DFT results

Task: estimate the r2SCAN result for monoclinic Ca5Si2N6 in C2/m, #12 (temperature: 300 K).
Answer: 100 × F_cubic/F_harmonic at classical thermal displacements 15, four-phonon share of heat-carrying phonon scattering in per cent 10 and percentage of lattice thermal conductivity from wave-like tunnelling 32

Task: estimate the r²SCAN+U result for monoclinic FeNiLaCaO6 in Pc, #7 (temperature: 300 K).
Answer: 100 × F_cubic/F_harmonic at classical thermal displacements 17, four-phonon share of heat-carrying phonon scattering in per cent 7 and percentage of lattice thermal conductivity from wave-like tunnelling 18

Q: What does r2SCAN give for tetragonal AlGaAg2S4 in I-4, #82 (temperature: 300 K)?
A: The 100 × F_cubic/F_harmonic at classical thermal displacements is 21, the four-phonon share of heat-carrying phonon scattering in per cent is 33 and the percentage of lattice thermal conductivity from wave-like tunnelling is 13.

Q: What does r²SCAN+U give for tetragonal TaMnBa2O6 in I4/mmm, #139 (temperature: 600 K)?
A: The 100 × F_cubic/F_harmonic at classical thermal displacements is 21, the four-phonon share of heat-carrying phonon scattering in per cent is 13 and the percentage of lattice thermal conductivity from wave-like tunnelling is 14.

Task: estimate the r²SCAN+U result for monoclinic Ba2NiB2O6 in C2/m, #12 (temperature: 300 K).
Answer: 100 × F_cubic/F_harmonic at classical thermal displacements 15, four-phonon share of heat-carrying phonon scattering in per cent 16 and percentage of lattice thermal conductivity from wave-like tunnelling 9

Q: What does r²SCAN+U give for monoclinic CoLiF4 in P21/c, #14 (temperature: 300 K)?
A: The 100 × F_cubic/F_harmonic at classical thermal displacements is 21, the four-phonon share of heat-carrying phonon scattering in per cent is 13 and the percentage of lattice thermal conductivity from wave-like tunnelling is 14.

Task: estimate the r2SCAN result for matlockite-type SrClF in P4/nmm (at 600 K).
Answer: 100 × F_cubic/F_harmonic at classical thermal displacements 26, four-phonon share of heat-carrying phonon scattering in per cent 17 and percentage of lattice thermal conductivity from wave-like tunnelling 13

Task: estimate the r2SCAN result for tetragonal Au2BaO4 in I41/a, #88 (temperature: 300 K).
Answer: 100 × F_cubic/F_harmonic at classical thermal displacements 15, four-phonon share of heat-carrying phonon scattering in per cent 5 and percentage of lattice thermal conductivity from wave-like tunnelling 2

Task: estimate the r2SCAN result for trigonal InScAg2O4 in P-3m1, #164 (temperature: 300 K).
Answer: 100 × F_cubic/F_harmonic at classical thermal displacements 20, four-phonon share of heat-carrying phonon scattering in per cent 12 and percentage of lattice thermal conductivity from wave-like tunnelling 1

Task: estimate the r2SCAN result for monoclinic BaB2S4 in Cc, #9 (temperature: 300 K).
Answer: 100 × F_cubic/F_harmonic at classical thermal displacements 14, four-phonon share of heat-carrying phonon scattering in per cent 14 and percentage of lattice thermal conductivity from wave-like tunnelling 9

Q: What does r2SCAN give for pyrite-type SiN2 (temperature: 600 K)?
A: The 100 × F_cubic/F_harmonic at classical thermal displacements is 11, the four-phonon share of heat-carrying phonon scattering in per cent is 8 and the percentage of lattice thermal conductivity from wave-like tunnelling is 1.

Q: What does r2SCAN give for rhombohedral YAsO3 in R3m, #160 (temperature: 300 K)?
A: The 100 × F_cubic/F_harmonic at classical thermal displacements is 15, the four-phonon share of heat-carrying phonon scattering in per cent is 9 and the percentage of lattice thermal conductivity from wave-like tunnelling is 2.

Q: What does r²SCAN+rVV10 give for cubic BiAgBa2 in Fm-3m, #225 (temperature: 300 K)?
A: The 100 × F_cubic/F_harmonic at classical thermal displacements is 24, the four-phonon share of heat-carrying phonon scattering in per cent is 20 and the percentage of lattice thermal conductivity from wave-like tunnelling is 8.

Q: What does r2SCAN give for chalcopyrite silver gallium sulfide in I-42d, #122 (temperature: 300 K)?
A: The 100 × F_cubic/F_harmonic at classical thermal displacements is 21, the four-phonon share of heat-carrying phonon scattering in per cent is 32 and the percentage of lattice thermal conductivity from wave-like tunnelling is 11.

Q: What does r2SCAN give for orthorhombic AlTaO4 (aluminum tantalate) in Pnc2, #30 (temperature: 600 K)?
A: The 100 × F_cubic/F_harmonic at classical thermal displacements is 17, the four-phonon share of heat-carrying phonon scattering in per cent is 6 and the percentage of lattice thermal conductivity from wave-like tunnelling is 19.

Task: estimate the r2SCAN result for orthorhombic TiCaN2 in Pmmn, #59 (temperature: 300 K).
Answer: 100 × F_cubic/F_harmonic at classical thermal displacements 13, four-phonon share of heat-carrying phonon scattering in per cent 12 and percentage of lattice thermal conductivity from wave-like tunnelling 5